Calculated properties

At the transition-state theory on r2SCAN+rVV10 level, tricarbonyl(trimethylenemethane)ruthenium adsorbed on a full inhibitor layer of butylphosphonic acid (bound by BuPO3H2 + OH* → PC4H10O3* + H2O; 5.4 per nm²) on amorphous Al2O3 with 7.2 OH per nm² (1.11 nm² cell, gas at 10 Pa) (remark: not checked against measurements; one patch of a glass that a learned potential made; the reference layer relaxed to a lower form; the slab has a lower form; with estimated vibrations) shows a log10 of the equilibrium fractional coverage by the intact molecule, ignoring reactions (250 °C) of -9.0. According to HSE06+D3(BJ)//r2SCAN+rVV10, a single Ag adatom on bare wurtzite ZnO(10-10) (unreacted with the surface) (remark: the same calculation in r2SCAN+rVV10 missed its lab check) has a binding energy against the free atom (positive if bound) of 1.13 eV. According to r2SCAN+rVV10, Lu/Nb co-doped tetragonal HfO2 (P42/nmc) with 12.5% Lu and 12.5% Nb on the cation sites (unstressed, disorder represented by a single Hf24Lu4Nb4O64 quasirandom cell) (remark: not checked against measurements) has a mean optical permittivity of 4.85. According to PBEsol (partly with r2SCAN force constants) + T-matrix and Boltzmann transport, a substitutional Cd impurity at the Ga site in wurtzite gallium(III) nitride (P63mc) (defects of charge -1, no scattering by free electrons or holes, mean over crystal directions) (remark: the same calculation in r2SCAN missed its lab check on dopants that give free carriers; the defect's scattering is probably a little low) has a threshold defect concentration (lowering the lattice thermal conductivity at 300 K by 10%) of 6.6e+18 cm⁻³ and a threshold defect concentration (lowering the lattice thermal conductivity at 300 K by 50%) of 1.1e+20 cm⁻³. At the r2SCAN-D4//ωB97M-V level, the gas-phase reaction WO(OtBu)4 → WO(OH)(OtBu)3 + Me2C=CH2 (remark: not checked against measurements) shows an activation enthalpy at 298 K (one step) of 172.3 kJ/mol. According to r2SCAN with semicore states, the 36 In atoms in amorphous oxide of In and Ga in the atomic ratio 1:1 (sample 3, generated by quenching, no defect introduced) (remark: such values missed their lab check, which had only other elements; a learned potential made the glass) has a mean size of the quadrupole coupling C_Q of ¹¹⁵In (over all) of 229 MHz, a mean size of the quadrupole coupling C_Q of ¹¹⁵In (over the 15 bonded to 5 O) of 284 MHz and a mean size of the quadrupole coupling C_Q of ¹¹⁵In (over the 21 bonded to 6 O) of 189 MHz. According to RPBE+D4, diffusion of the Si self-interstitial along the coincidence interface of tetragonal MoSi2(110) with two sheets of graphene (4:13 coincidence cell, 13.9° rotation, graphene strained 2.1% and 1.8%) (remark: the same calculation in r2SCAN missed its lab check; an idealized interface; its dispersion energy is unsure) has a segregation energy from the same defect in bulk MoSi2 (negative if bound) of -4.51 eV. At the rev-vdW-DF2 level, As in place of one Al atom 4.1 Å below the Al/Co-terminated CoAl(110) surface (remark: this method missed its lab check on pure metals) shows a substitution energy (As taken from gaseous AsH3 minus 3/2 H2, Al returned to solid Al) of 0.51 eV. At the r2SCAN+rVV10 level, gallium-doped ZrO2 in the polar Pca2_1 phase, Ga on 12.5% of cation sites with compensating V_O on 3.12% of O sites ((001) thin film under 0% epitaxial strain, equal biaxial, one Zr28Ga4O62 SQS supercell, single-domain, Cartesian 1 along the longest lattice vector of the polar cell, 3 along +P with fluorite as the zero of polarization) (remark: not checked against measurements; the polar phase is strongly distorted) shows a piezoelectric constant e33 of -1.22 C/m², a piezoelectric constant e31 of 0.67 C/m², a piezoelectric constant e32 of -2.24 C/m², a piezoelectric constant e15 of -0.02 C/m² and a piezoelectric constant e24 of 0.86 C/m². According to rev-vdW-DF2, O at the coincidence interface of Ru(0001) with two sheets of graphene (one solute atom per 0.82 nm², matched at 13:16 surface cells, rotated by 13.9°, graphene strained by -1% and -1%) (remark: not checked against measurements; an idealized interface, with no sites tried inside the graphene) has a segregation energy from an interstitial site in bulk Ru (negative if bound) (most stable site) of -2.89 eV. According to r²SCAN, an In atom (bonded to 5 O at 2.09 to 2.16 Å) in amorphous InGaZnO4 of low density (4.75 g/cm³) (defect-free, quenched sample 5) (remark: such values missed their lab check, which had only other elements; a learned potential made the glass) has a quadrupole coupling C_Q of ¹¹⁵In of 328 MHz and a field-gradient asymmetry η of 0.43. At the PBEsol level, a 1T-HfS2-monolayer-supported W5 cluster (lowest-energy isomer identified, without surface reaction) (remark: the same calculation in r2SCAN+rVV10 missed its lab check; rests on an intact structure that is metastable against reacting with the surface) shows a binding energy per atom against isolated adatoms (positive if bound) of 0.59 eV, an energy to detach one atom as an isolated adatom of 0.95 eV, an energy per atom relative to the bulk metal of 2.88 eV, a binding energy per atom against free atoms (positive if bound) of 6.26 eV and an energy to split into adsorbed clusters of 3 and 2 atoms of 3.53 eV. At the harmonic transition-state theory on r2SCAN+rVV10//rev-vdW-DF2 level, the decomposition HCO* → CH* + O* over Al-terminated γ-TiAl(110) (remark: the same calculation in rev-vdW-DF2 missed its lab check on barriers; the slab's lower magnetic state isn't used) shows a log10 of the forward rate constant in s⁻¹ (200 °C) of 10.7, a log10 of the forward rate constant in s⁻¹ (300 °C) of 11.2, a log10 of the forward rate constant in s⁻¹ (400 °C) of 11.5 and a log10 of the backward rate constant in s⁻¹ (300 °C, per site at unit coverages) of -9.9. According to r²SCAN, the Mg-N pair (Mg_C–N_C) in diamond (carbon) (q = +1, C3v) has a mean distance from N to 3 C neighbours (for the defect's N) of 1.488 Å and a net spin moment of 2 μB. According to HSE06 ΔSCF on r2SCAN+rVV10 geometries, a C atom (in C2H5Ga; bonded to 2 H, C and Ga) of the adsorbed product of the step O-H* + O-GaEt2* → (O)2GaEt* + C2H6 (earlier: GaEt3 binds at O-H and loses Et as C2H6) on amorphous SiO2 bearing 4.1 OH groups per square nanometer (0.69 nm⁻² coverage) (remark: not checked against measurements; one small patch, and a learned potential made the glass; the surface is metastable, as it has a lower form; the product may have lower forms) has a core-level C 1s binding-energy shift (relative to C bonded to 2 H, C and Ga in gaseous GaEt3) of 1.02 eV. According to B2GP-PLYP-D3(BJ)//ωB97X-D3(BJ), the gas-phase dissociation MoCl(PMe3)2 → Mo(PMe3)2 + Cl (remark: not checked against measurements) has a bond dissociation energy at 0 K of 5.06 eV.